Computed values

When an N atom (in C6H17HfN2; bonded to 2 C and Hf, and to Hf of the surface) of the adsorbed product of the step O-Hf(NEtMe)3* → O-HfH(NEtMe)2* + MeN=CHMe (earlier: Hf(NEtMe)4 binds at O-H and loses NEtMe as HNEtMe) on hydroxylated monoclinic HfO2(-111), with 2.3 terminal OH and 2.3 bridging OH per nm² (coverage 0.76 per nm²) is calculated with HSE06 ΔSCF on r2SCAN+rVV10 geometries (remark: its lab check passed, but had no case like this; the product may have lower forms), the binding energy E_b of the nitrogen 1s level with respect to the vacuum level of the surface without adsorbates (calibrated to one measured line) is 403.08 eV.
When a surface N atom (bonded to 2 H and 2 Si; donating 2 H bonds to N; 1.4 Å below the adsorbate-free surface's top heavy atom) beside the adsorbed product of the step N-MoF5* + N2H4 → N-MoF4(NHNH2)* + HF (earlier: MoF6 binds at N-H and loses F as HF) on β-Si3N4(0001) with 6.0 NH2 and 6.0 NH per nm² (coverage 0.67 per nm²) is calculated with r2SCAN ΔSCF on r2SCAN+rVV10 geometries (remark: its lab check passed, but had no case like this; the product may have lower forms), the binding energy E_b of the nitrogen 1s level with respect to the vacuum level of the surface without adsorbates (calibrated to one measured line) is 403.13 eV, the N 1s CLS relative to the substrate component is 2.71 eV, the N 1s XPS shift due to initial-state effects, measured from the substrate's own peak is 2.20 eV and the final-state component of the N 1s CLS (referenced to the substrate line) is 0.51 eV.
We ran r2SCAN ΔSCF on r2SCAN+rVV10 geometries on an N atom (in H3NSi3; bonded to 3 Si, and to Ru of the surface) of reacted trisilylamine (split into H6NSi3 (on Ru) and 3 × H (on Ru)) on pristine Ru(0001) (adsorption density 0.99 nm⁻²) (remark: its lab check passed, but had no case like this; other products may be lower) and found that its E_B(N 1s) (E_F = 0, calibrated to one experimental line) is 397.22 eV.
We ran PBEsol ΔSCF on r2SCAN+rVV10 geometries on an N atom (in a molecule with no bond to the surface; bonded to 2 N; accepting 2 H bonds from O) of intact adsorbed benzotriazole on OH-terminated α-cristobalite SiO2(101) bearing 4.9 single Si–OH groups per square nanometer (adsorption density 0.61 nm⁻²) (remark: its lab check passed, but had no case like this) and found that its binding energy E_b of the nitrogen 1s level with respect to the vacuum level of the surface without adsorbates (calibrated to one measured line) is 406.39 eV.
When an N atom (in C6H19N3Si; bonded to 2 C and Si) of reacted SiH(NMe2)3 (rearranged) on Ir(111) with a quarter monolayer of O adsorbed at fcc hollows in a (2×2) pattern (adsorption density 0.98 nm⁻²) is calculated with r2SCAN ΔSCF on r2SCAN+rVV10 geometries (remark: its lab check passed, but had no case like this; other products may be lower; the hole is probably overscreened in this small cell), the E_B(N 1s) (E_F = 0, calibrated to one experimental line) is 399.39 eV.
When an N atom (in H4NSi2; bonded to 2 Si, and to Ta of the surface) of reacted trisilylamine (split into SiH2 (on N and Ta), 3 × H (on Ta) and H4NSi2 (on N and Ta)) on clean (100) facet of the cubic polymorph of TaN (distorted structure) (adsorption density 0.65 nm⁻²) is calculated with PBEsol ΔSCF on r2SCAN+rVV10 geometries (remark: its lab check passed, but had no case like this; the thin slab distorts; the surface is metastable, as it has a lower form; the slab is probably too thin, so it may be 0.4 eV off; other products may be lower), the E_B(N 1s) (E_F = 0, calibrated to one experimental line) is 397.23 eV and the N 1s CLS relative to the substrate component is -1.40 eV.
We ran PBEsol ΔSCF on r2SCAN+rVV10 geometries on an N atom (in C6H18N3Sn; bonded to 2 C and Sn) of reacted Sn(NMe2)4 (split into C6H18N3Sn (on Si) and C2H6N (on Si)) on pristine p(2×2)-reconstructed Si(100) with buckled dimers (adsorption density 0.85 nm⁻²) (remark: its lab check passed, but had no case like this; other products may be lower) and found that its binding energy E_b of the nitrogen 1s level with respect to the vacuum level of the surface without adsorbates (calibrated to one measured line) is 403.23 eV.
When a surface N atom (bonded to H and 3 Al; level with the adsorbate-free surface's top heavy atom) beside reacted HCOOH (split into CHO2 (on Al) and H (on N)) on clean AlN(10-10) (adsorption density 1.08 nm⁻²) is calculated with r2SCAN ΔSCF on r2SCAN+rVV10 geometries (remark: its lab check passed, but had no case like this; other products may be lower), the binding energy E_b of the nitrogen 1s level with respect to the vacuum level of the surface without adsorbates (calibrated to one measured line) is 402.90 eV, the N 1s CLS relative to the substrate component is 1.79 eV, the N 1s XPS shift due to initial-state effects, measured from the substrate's own peak is 1.14 eV and the final-state component of the N 1s CLS (referenced to the substrate line) is 0.65 eV.
When an N atom (bonded to 2 C and Ta; one of 3 alike) of gaseous (tert-butylimido)tris(dimethylamido)tantalum (Ta(NtBu)(NMe2)3) (free molecule) is calculated with PBEsol ΔSCF on r2SCAN+rVV10 geometries (remark: its lab check passed, but lacked some of these elements), the N 1s ionization potential (IP, relative to vacuum, aligned to one experimental line) is 403.34 eV and the XPS chemical shift of N 1s vs. N bonded to 3 H in NH3(g) is -2.18 eV.
When an N atom (in C4H12N2Sn; bonded to 2 C and Sn, and to W of the surface) of reacted Sn(NMe2)4 (split into C4H12N2Sn (on W) and 2 × C2H6N (on W)) on pristine W(110) (adsorption density 0.88 nm⁻²) is calculated with RPBE ΔSCF on r2SCAN+rVV10 geometries (remark: its lab check passed, but had no case like this; other products may be lower), the E_B(N 1s) (E_F = 0, calibrated to one experimental line) is 398.52 eV.
When an N atom (bonded to 2 C and Zr, and to Ru of the surface; one of 2 alike) of intact adsorbed Zr(NMe2)4 on clean RuAl(110) (adsorption density 1.00 nm⁻²) is calculated with RPBE ΔSCF on r2SCAN+rVV10 geometries (remark: its lab check passed, but had no case like this), the E_B(N 1s) (E_F = 0, calibrated to one experimental line) is 398.49 eV.
We ran PBEsol ΔSCF on r2SCAN+rVV10 geometries on an N atom (bonded to O, and to 3 Mo of the surface) of intact adsorbed NO on Mo(110), with half a layer of O in threefold hollows (2×1) (coverage 0.89 per nm²) (remark: a bond of the surface opens) and found that its E_B(N 1s) (E_F = 0, calibrated to one experimental line) is 398.52 eV.